* Si (space group Fd-3m), periodically ordered alloy containing 1 B_Si per 8 Si lattice sites, electrically neutral P-43m cell of Si7B, shear loading along [11-2] on (111), fully relaxed apart from the imposed shear: r2SCAN meta-GGA shortest interatomic distance d(Si–Si) at the highest stress for pairs that were neighbours before straining 2.31 Å, d_max(Si–Si) at peak stress over the neighbour pairs of the undeformed lattice 2.53 Å, min. Si-B distance at max. stress (neighbors defined at zero strain) 2.02 Å, length of the longest original Si–B bond at the stress maximum 2.10 Å